DFT results

crystal; symmetry; system; experimental value; theory; remark; result
(102)-oriented In₂CdSiAs₄ surface; I-42m; -; -; r²SCAN; -; non-dissociative H₂ adsorption energy with the r2SCAN functional -0.06 eV
Ti3Si; P63/mmc; dilute Nb solute; -; r²SCAN; -; "solution enthalpy ΔH_sol of niobium 0.30 eV; solution enthalpy ΔH_sol of Nb at the solid solubility limit 0.32 eV; change in crystal volume on incorporating a single niobium impurity 2.0 Å^3"
Ba5SrO6; C2/m; -; -; derived from HSE06, and from the study of doping limits (r2SCAN, against HSE06's band edges); -; energy difference between the n-type and p-type doping limits 3.73 eV
AgGaTe2; I-42d; -; band gap = 1.35 eV (chalcopyrite); an optimally tuned hybrid with spin-orbit coupling; -; theoretical bandgap 1.14 eV
Os₄Sc₁₁; Fm-3m; -; -; r²SCAN; -; "density 7.04 g/cm³; energy above the convex hull of competing phases -36 meV/atom; cohesion energy 5.51 eV per atom; density of states at the Fermi energy 0.47 per eV per atom"
AgBiOSe; P4/nmm; -; -; r2SCAN+rVV10; -; surface energy γ of the (001) face with its energetically favored termination 0.675 J/m^2
(310)-oriented Zn₂Ti₃N surface; P4₁32; -; -; r²SCAN; -; E_surf 2.13 J/m^2
InMg₂AgSe₄; Pmn2₁; -; -; HSE06; -; theoretical min. direct gap 2.23 eV
(103)-oriented MgBaTe₂ surface; Pnma; -; -; r²SCAN; -; IP 4.81 eV
Al₂GeS; I-42d; -; -; HSE06; -; "theoretical min. direct gap 2.13 eV; theoretical band gap with SOC 1.76 eV; density 3.00 g/cm³; energy above the convex hull of competing phases 47 meV/atom"
RuSi₈As₈S₇; P1; -; -; r2SCAN+rVV10; -; magnetic moment per atom 0.00 Bohr magnetons per atom
PbGe₇; P-43m; -; -; LDA; -; "density 6.15 g/cm³; energy above the convex hull of competing phases 116 meV/atom; density of states at the Fermi energy 0.07 per eV per atom"
(101)-oriented tetragonal pentatungsten trisilicide surface; -; -; -; r²SCAN; -; E_surf 2.32 J/m^2
(100)-oriented Ru₂ScLu surface; Fm-3m; -; -; r²SCAN; -; E_surf 2.05 J/m^2
Zr₂O; Pbcn; -; -; r²SCAN; -; "density 6.91 g/cm³; energy above the convex hull of competing phases 5 meV/atom; cohesion energy 6.72 eV per atom; density of states at the Fermi energy 0.30 per eV per atom"
Pb5Nb3O12F; P63/m; -; -; r²SCAN; -; average volume per atom 17.3 Å^3/atom
Cd₄CsAs₃; P4/mmm; -; -; r2SCAN+rVV10; -; magnetic moment per atom 0.00 Bohr magnetons per atom
(114)-oriented ZrAl3-type InPd₃ surface; I4/mmm; -; -; r²SCAN; -; non-dissociative H₂S adsorption energy with the r2SCAN functional -0.81 eV
SnSrN₂; Pna2₁; -; -; HSE06; -; magnetic moment per atom 0.00 Bohr magnetons per atom
Ag2SnCl6; R-3; -; -; r2SCAN+rVV10; -; "density 4.22 g/cm³; energy above the convex hull of competing phases -38 meV/atom; cohesion energy 2.96 eV per atom"
HfSc₄N₄; R-3m; -; -; r2SCAN+rVV10; -; average volume per atom 12.8 Å^3/atom
TiHf₂C₂; C2/m; -; -; r2SCAN+rVV10; -; "density 10.23 g/cm³; energy above the convex hull of competing phases 50 meV/atom; cohesion energy 7.63 eV per atom; density of states at the Fermi energy 0.33 per eV per atom"
Ag₈LuLa₇O₁₆; P-1; -; -; r2SCANh; -; magnetic moment per atom 0.00 Bohr magnetons per atom
GaNb₄₈Si₁₅; P1; -; -; r²SCAN; -; "shear elastic modulus 77 GPa; Young's modulus 203 GPa"
AlGa₇P₈; F-43m; Be_Ga; -; the study of a defect (r2SCAN, against HSE06's band edges); -; ΔEf of the defect at midgap under optimal growth conditions for its formation -0.09 eV
CdAg₂SiSe₃S; Cm; Co_Si; -; the study of a defect (r2SCAN+rVV10, against HSE06's band edges); -; ΔEf of the defect at midgap under optimal growth conditions for its formation 1.08 eV
antiperovskite InLa₃O; Pm-3m; -; -; r²SCAN; -; magnetic moment per atom 0.00 Bohr magnetons per atom
ZnKAs; P6₃/mmc; -; -; HSE06; -; theoretical min. direct gap 1.24 eV
Al₇Ti₆; R-3m; -; -; r²SCAN; the magnetic order is undecided; "site magnetic moment (max.) 0.41 μ_B; magnetization 0.00 T; spin polarization ratio at the Fermi energy (absolute value) 0.00 %"
Y2ZrO5; Pnma; -; -; the study of doping limits (r2SCAN, against HSE06's band edges); -; "n-type doping limit (E_CBM − EF) -0.04 eV; lowest Fermi level attainable by p-type doping, referenced to the VBM 1.05 eV"
Sc5SbTe5; C2/m; (101) surface; -; r²SCAN; -; E_surf 0.42 J/m^2
(001)-oriented ZnCu₃Ti surface; Cmcm; -; -; r²SCAN; -; E_surf 1.74 J/m^2